Calculated properties

With HSE06, we obtain for an O vacancy with added H near the interface of amorphous ZrO2 on amorphous SiO2 (1.2 Å into the amorphous ZrO2 from interface 1) (remark: one site in one model; not checked against measurements) an E_bind (> 0 if bound) relative to interstitial H 4.6 Å into amorphous ZrO₂, EF at CBM (a-ZrO₂) of -0.92 eV.